Calculations on Co3TaZn2 (#65) with DFT-r2SCAN yield a nearest-neighbour bond length d(Co–Zn) of 2.49 Å and a nearest-neighbour bond length d(Ta–Co) of 2.50 Å.

With DFT-r2SCAN, we obtain for Cu2Sc3Zr (#99) a nearest-neighbour bond length d(Sc–Cu) of 2.79 Å and a nearest-neighbour bond length d(Zr–Cu) of 2.87 Å.

With r²SCAN+U, we obtain for LiMo3O8 (#12) a net magnetization of 0.00 Bohr magnetons per atom.

With r²SCAN+rVV10, we obtain for BaInNaSe3 (#63) a formation energy relative to the convex hull of 43 meV/atom, a cohesive energy per atom of 3.78 eV/atom and a density of 4.97 g/cm^3.

With DFT-r2SCAN, we obtain for PtSiS (Pca21) an energy offset between the first and second valence bands of 0.00 eV.

Calculations on La3Mg7Ag2 (R-3m) with DFT-r2SCAN yield a ⟨V_Bader⟩(La) of 30.7 Å³, a ⟨V_Bader⟩(Mg) of 18.2 Å³ and a ⟨V_Bader⟩(Ag) of 44.7 Å³.

Calculations on B6CaW2 (#71) with DFT-r2SCAN yield an elastic modulus c11 of 421 GPa, an elastic modulus c12 of 149 GPa, an elastic modulus c13 of 97.8 GPa, an elastic modulus c22 of 408 GPa, an elastic modulus c23 of 164 GPa and an elastic modulus c33 of 488 GPa.

Calculations on Ca4InN (#63) with r²SCAN+rVV10 yield an indium 5s occupation number per atom of 1.6, a DOS-weighted average of E − EF over occupied In 5s states of -5.10 eV, an indium 5p occupation number per atom of 3.8, a DOS-weighted average of E − EF over occupied In 5p states of -0.90 eV, a nitrogen 2p occupation number per atom of 4.9 and a DOS-weighted average of E − EF over occupied N 2p states of -2.32 eV.

With r²SCAN+rVV10, we obtain for CeCl6LiNa (#163) an energy offset between the first and second valence bands of 0.00 eV.

With DFT-r2SCAN, we obtain for CuPd5Sc2 (#55) a mean atoms-in-molecules (AIM) charge on Sc of 1.64 e, a mean atoms-in-molecules (AIM) charge on Pd of -0.64 e and a mean atoms-in-molecules (AIM) charge on Cu of -0.08 e.

With DFT-r2SCAN, we obtain for Y3O2F5 (Pnma) an elastic modulus c11 of 206 GPa, an elastic modulus c12 of 63.6 GPa, an elastic modulus c13 of 88.4 GPa, an elastic modulus c22 of 171 GPa, an elastic modulus c23 of 66.7 GPa and an elastic modulus c33 of 175 GPa.

Calculations on Mg4Sc5Zn2 (#55) with DFT-r2SCAN yield a net magnetization of 0.08 Bohr magnetons per atom.

With DFT-r2SCAN, we obtain for NiS (#136) a ⟨V_Bader⟩(Ni) of 11.7 Å³ and a ⟨V_Bader⟩(S) of 20.3 Å³.

With DFT-r2SCAN, we obtain for Cr2Pd9Ag (P4/mmm) a net magnetization of 0.00 Bohr magnetons per atom.

With r²SCAN+U, we obtain for Br2Ce2I3 (#12) an E_form of -1.89 eV/atom.

Calculations on Fr2H4Pd (#136) with r²SCAN+rVV10 yield an in-plane (ab) hole effective mass of 12 mₑ and a hole effective mass along the c axis of 5.2 mₑ.

With DFT-HSE06, we obtain for CaGa4O7 (C2/c) a calculated minimum direct band gap of 4.48 eV and a calculated electronic band gap Eg with SOC included of 4.48 eV.

With DFT-r2SCAN, we obtain for AuCaPdY (#38) a rigidity modulus of 25.4 GPa, a modulus of elasticity of 68.2 GPa, a Poisson coefficient of 0.34, a density of 7.63 g/cm^3, a bulk modulus under hydrostatic loading of 70.4 GPa and a universal anisotropy factor AU of 0.39.

Calculations on CLu5Si3 (#193) with DFT-r2SCAN yield a PDOS(EF) of lutetium 5d orbitals per eV per atom of Lu of 0.60, a PDOS(EF) of lutetium 4f orbitals per eV per atom of Lu of 0.009, a PDOS(EF) of silicon 3p orbitals per eV per atom of Si of 0.48 and a PDOS(EF) of carbon 2p orbitals per eV per atom of C of 0.61.

With DFT-r2SCAN, we obtain for PbGa2O5 (Cmcm) a calculated minimum direct band gap of 1.53 eV and a calculated electronic band gap Eg with SOC included of 1.36 eV.

Calculations on BaMgRhZn2 (#123) with DFT-r2SCAN yield a C_abs/V of a small sphere in water (400–700 nm) of 17 μm²/μm³ and a C_abs/V of a small sphere in water (700–1350 nm) of 14 μm²/μm³.

With DFT-r2SCAN, we obtain for Ir8Ni2V (#12) a main component Vzz of the EFG tensor at V of -0.49 ×10²¹ V/m², an electric field gradient asymmetry η at the vanadium nucleus of 0.20, a size of the V NMR quadrupolar coupling CQ of 0.612 MHz, a highest pure quadrupole resonance frequency of vanadium of 0.131 MHz, a main component Vzz of the EFG tensor at Ni of -1.44 ×10²¹ V/m² and an electric field gradient asymmetry η at the nickel nucleus of 0.86.

Calculations on SrInBi (P3m1) with r²SCAN+rVV10 yield a ⟨V_Bader⟩(Sr) of 22.1 Å³, a ⟨V_Bader⟩(In) of 34.9 Å³ and a ⟨V_Bader⟩(Bi) of 46.2 Å³.

With DFT-r2SCAN, we obtain for Cu3Ga8Mo2 (#220) a size of the Cu NMR quadrupolar coupling CQ of 36.1 MHz and a highest pure quadrupole resonance frequency of copper of 18.1 MHz.